DFT results

formula	symmetry	system	method	remark	result
the reaction CH3CHCHC* → CH3CCHC* + H* on Si-terminated HfSi(210) (axes b < c < a)	-	-	optB88-vdW//rev-vdW-DF2	the same calculation in rev-vdW-DF2 missed its lab check	activation energy (Ea) relative to the adsorbed reactant state 1.16 eV
neutral V atom interacting with a neutral Rb atom in vacuum	-	lowest-energy state found, classical scattering from the repulsive branch, as a function of c.m. collision energy	scalar-relativistic PBE0	not checked against measurements	momentum-transport cross section for collisions at 100 eV 4.09 Å²; momentum-transport cross section for collisions at 300 eV 2.48 Å²; momentum-transport cross section for collisions at 1000 eV 1.29 Å²; momentum-transport cross section for collisions at 3000 eV 0.627 Å²
the gas-phase ion-pair formation e⁻ + BH2(PH3) → BH2⁻ + PH3⁺ + e⁻	-	-	B2GP-PLYP-D3(BJ)//ωB97X-D3(BJ)	not checked against measurements; a ground state's spin is unsure	thermochemical reaction threshold ΔE(0 K) 11.01 eV
ZnInGaO4	R3m, rhombohedral	Sb_{Zn} defect, ordered approximant, 1e20 defects/cc, each with charge +1, excl. free-carrier scattering, directional avg.	r2SCAN + T-matrix and Boltzmann transport	this method missed its lab check on dopants that give free carriers; the defect's scattering is probably a little low; the real, disordered material conducts heat much less well	lattice contribution to thermal conductivity at 300 K including boundary scattering with Lb = 20 nm 4.62 W m⁻¹ K⁻¹; lattice contribution to thermal conductivity at 300 K including boundary scattering with Lb = 100 nm 6.72 W m⁻¹ K⁻¹; lattice contribution to thermal conductivity at 300 K including boundary scattering with Lb = 1000 nm 8.97 W m⁻¹ K⁻¹